At the r2SCAN50 level, ordered Ga0.125Al0.875Sb0.5As0.5 in Pmm2 shows a calculated energy gap of 3.26 eV.

According to HSE06, the (110) surface of CoPt3Cu2 in Pmm2 (4.3 Å film) has a calculated energy gap of 0.00 eV.

At the LDA level, the (110) CN3Nb2Ti2 surface in P4/mmm (thickness t = 10.8 Å) shows a calculated energy gap of 0.00 eV.

According to HSE06, the (11-20) surface of InMnVF6 in P312 (8.2 Å film) (remark: doubtful: the cells may differ in a second way, such as a distortion that only some of them made, so their differences needn't come from the stated change) has a calculated energy gap of 3.07 eV.

According to HSEsol, the (001) Co4Ge4ScSn2 surface in I-42m (thickness t = 12.4 Å) has a calculated energy gap of 0.00 eV.

At the optB88-vdW level, the (010) surface of Ag2Nb3Se6Te in Amm2 (5.1 Å film) shows a calculated energy gap of 0.00 eV.

At the HSE06 level, the (10-11) Co4Pd surface in R-3m (thickness t = 8.8 Å) shows a calculated energy gap of 0.00 eV.

At the HSE06 level, CuNi4Pt2Rh in I4/mmm shows a calculated energy gap of 0.00 eV.

According to HISS, Br4Co3RhTe4 in R3m has a calculated energy gap of 1.74 eV.

According to vdW-DF-C09, ordered W0.5Mo0.5S0.5TeSe0.5 in Pm has a calculated energy gap of 0.91 eV.

At the PBEsol+SOC level, the (110) MnRh2Ti surface in P4/mmm (thickness t = 6.5 Å) shows a calculated energy gap of 0.00 eV.

According to PBEsol+DMFT, AgCrCs2CuTe4 in Cm has a calculated energy gap of 0.00 eV.

According to HSE06, the (10-10) Fe5Si surface in P-3m1 (thickness t = 10.2 Å) has a calculated energy gap of 0.00 eV.

At the HISS level, BiCoZr in F-43m shows a calculated energy gap of 1.32 eV.

According to HSE06, the (101) AgGe2Hf surface in P4/nmm (thickness t = 3.6 Å) has a calculated energy gap of 0.00 eV.

At the HSE06 level, LaAg8Te6 in R-3 shows a calculated energy gap of 0.00 eV.

According to HSE06, the (100) CuGdS2 surface in P21/c (thickness t = 12.5 Å) has a calculated energy gap of 1.85 eV.

At the HSE06 level, MnO8Pt3 in R-3m (remark: not the ground state) shows a calculated energy gap of 2.57 eV.

At the HISS level, HfNbO8Ti2 in Cmmm shows a calculated energy gap of 0.00 eV.

According to HSE06, a (110) slab of AgNi2Si (thickness: approx. 8 Å, indexing: ordered cell, substitution: Zn for outermost Ag) has a calculated energy gap of 0.00 eV.

According to HISS, a (10-10) film of Y2Pt4InAl (about 8 Å thick, with Co for the outermost Pt) has a calculated energy gap of 0.00 eV.

At the MS-PBEl level, IrRh2Ti3 in P4/mmm shows a calculated energy gap of 0.00 eV.

At the LDA+U level, the (010) surface of VGaO3 in Cmcm (12.1 Å film) (remark: not the ground state) shows a calculated energy gap of 1.68 eV.

At the HLE17 level, a nanosheet of S4SnZr in Pmc21 (layer count 2) shows a calculated energy gap of 0.73 eV.